{"compound": "monoclinic O5 U2", "space_group": "C2/c", "method": "r2SCAN+U", "computed band gap [eV]": 1.8}